Computed values

Within r²SCAN+rVV10, a surface Ru atom (bonded to 9 Ru, and to 2 C of the adsorbate; 0.2 Å above the adsorbate-free surface's top heavy atom) beside intact adsorbed CoCp(CO)2 on bare Ru(0001) (coverage 0.99 per nm²) (remark: at best metastable, as a reacted form is lower) is found to have a shortest Ru–Ru bond length of 2.70 Å, a Ru-Ru bond length (max) of 2.78 Å and a Ru–C(ads) bond length of 2.14 Å.